We ran a mean-field microkinetic model on r2SCAN+rVV10//rev-vdW-DF2 (worse than guessing on published processes) on thermal ALD of CoSi2 on Co/Si-terminated CoSi2(110) from CoH(PF3)4, then SiH4 (doses: 10 Pa for 2 s then 100 Pa for 10 s, with 5 s purges) (remark: this model missed its lab check; growth from the precursor alone may be false; some by-products' volatility is assumed; no growth of CoSi2, with solid SiP favoured; that may be false, as this functional puts deposition too far uphill) and found that its net Co gain per ALD cycle at a substrate temperature of 400 °C is 0.00 atoms/nm² and its net Si gain per ALD cycle at a substrate temperature of 400 °C is 0.00 atoms/nm². We ran a mean-field microkinetic model on r2SCAN+rVV10//rev-vdW-DF2 (worse than guessing on published processes) on thermal ALD of Co on Co(0001) from Co(iPr-amd)2, then H2O2 (doses: 10 Pa for 2 s then 100 Pa for 10 s, with 5 s purges, iPr-amd: N,N'-diisopropylacetamidinate) (remark: this model missed its lab check; the precursor already loosens a ligand as it lands; the model has no sink for the precursor's carbon, so any that stays limits growth; the precursor may be bound too weakly, as this method favours another spin; saturation is unsure, as dense layers rebuild the surface; no growth of Co, with solid C favoured; that may be false, as this functional puts deposition too far uphill) and found that its net Co gain per ALD cycle at a substrate temperature of 100 °C is 0.00 atoms/nm² and its net Co gain per ALD cycle at a substrate temperature of 200 °C is 0.10 atoms/nm².